uncovered Cu(111) compared with a SiOCH surrogate, methylated amorphous SiO2 carrying 2.8 Si-bound CH3 and 1.4 OH per nm², initial uptake of bis(diethylamino)silane after the inhibitor (dimethylamino)trimethylsilane (100 Pa; a layer with a one-molecule gap in each cell wherever it stays, which leaves SiOCH with none), under 10 Pa of precursor | transition-state theory on rev-vdW-DF2//r²SCAN+rVV10 (no better than guessing on published processes) (remark: this method missed its lab check on sticking probabilities; first steps on ideal surfaces, not a film's selectivity; one patch of a glass that a learned potential made; the slab may have a lower form; this approach missed its lab check on selectivity; uptake on Cu(111) may be too high; uptake on SiOCH may be too high) | log10 of the uptake rate on Cu(111) over that on SiOCH (150 °C) 2.6 | log10 of the uptake rate on Cu(111) over that on SiOCH (250 °C) 3.5 | log10 of the uptake rate on Cu(111) over that on SiOCH (350 °C) 4.2